Computed values

Task: estimate the r2SCAN meta-GGA result for AlCa8Cu2 (#12).
Answer: field gradient Vzz (Cu) -0.92 ×10²¹ V/m², field gradient's asymmetry (Cu) 0.28, quadrupole coupling size (Cu) 4.92 MHz, highest NQR line (Cu) 2.49 MHz, field gradient Vzz (Al) 0.28 ×10²¹ V/m² and field gradient's asymmetry (Al) 0.06

Q: What does r2SCAN meta-GGA give for Sr2AuZn4Al3 (P-4m2)?
A: The field gradient Vzz (Sr) is 1.19 ×10²¹ V/m², the field gradient's asymmetry (Sr) is 0.31, the quadrupole coupling size (Sr) is 8.80 MHz and the highest NQR line (Sr) is 1.46 MHz.